Computed values

CuCo in R-3m was studied in r²SCAN+rVV10, where its density of states within about 0.4 eV of the Fermi level equals 0.568 states/eV per atom, its spin polarisation near the Fermi level equals -52.42 % and its largest spin moment on one atom equals 1.930 μB.
Within LDA, a neutral Zn vacancy (next to 1 Ti and 10 Zn) in TiZn6 in R-3m (28-atom cell) is found to have a density of states within about 0.4 eV of the Fermi level of 0.435 states/eV per atom.
Se replacing N (Se(N)) in delta-WN (1 in 18) was studied in MS1, where its density of states within about 0.4 eV of the Fermi level equals 0.486 states/eV per atom.
NiAg2Ba2O2Se2 in I4/mmm was studied in optPBE-vdW, where its density of states within about 0.4 eV of the Fermi level equals 0.619 states/eV per atom, its spin polarisation near the Fermi level equals -46.18 % and its largest spin moment on one atom equals 0.943 μB.
Within LDA (VWN), CsCl-type InPd is found to have a density of states within about 0.4 eV of the Fermi level of 0.358 states/eV per atom.
Within r2SCAN, Ge replacing In (Ge(In)) in In2Zn in Fm-3m (1 in 16) (remark: doubtful) is found to have a density of states within about 0.4 eV of the Fermi level of 0.303 states/eV per atom.
Within HSE06, Cd replacing Fe (Cd(Fe)) in NiPt2Fe in P4/mmm (1 in 8) is found to have a density of states within about 0.4 eV of the Fermi level of 0.260 states/eV per atom, a spin polarisation near the Fermi level of -28.80 %, a net spin moment of the cell of 39.41 μB and a largest spin moment on one atom of 3.751 μB.
Within r2SCAN, a neutral Au-on-Si antisite in YAuSi in P63/mmc (24-atom cell) is found to have a density of states within about 0.4 eV of the Fermi level of 0.438 states/eV per atom.
A neutral vanadium vacancy defect (Va(V)) (next to 2 S and 4 Se) in VMoS3Se in Pmm2 (24-atom cell) was studied in r²SCAN+D3(BJ), where its density of states within about 0.4 eV of the Fermi level equals 0.528 states/eV per atom.
Within LDA, Te replacing Cu (Te(Cu)) in CuCa2O3 in Immm (1 in 5) is found to have a density of states within about 0.4 eV of the Fermi level of 0.162 states/eV per atom.
A neutral Fe vacancy defect (v(Fe)) in AlFeRuMn in R3m (32-atom cell) was studied in HSE06, where its density of states within about 0.4 eV of the Fermi level equals 0.388 states/eV per atom, its spin polarisation near the Fermi level equals -18.53 %, its net spin moment of the cell equals 14.92 μB and its largest spin moment on one atom equals 3.907 μB.
Within HSE06, Hf4SiC2 in Cmcm is found to have a density of states within about 0.4 eV of the Fermi level of 0.295 states/eV per atom.
A neutral Yb vacancy in YbMgGe in Pnma (24-atom cell) was studied in LAK, where its density of states within about 0.4 eV of the Fermi level equals 0.343 states/eV per atom.
Ta replacing Hf (Ta(Hf)) (13-fold site) in Pd4Hf3Ge2Si2 in C2/m (1 in 9) was studied in SCAN+rVV10, where its density of states within about 0.4 eV of the Fermi level equals 0.349 states/eV per atom.
Within OFR2, Cu3Co3S8 in R-3m is found to have a density of states within about 0.4 eV of the Fermi level of 0.543 states/eV per atom.
I replacing Se (I(Se)) (site 2 of 4) in Mo3TiSe8 in P-6m2 (1 in 24) was studied in r2SCAN, where its density of states within about 0.4 eV of the Fermi level equals 0.298 states/eV per atom.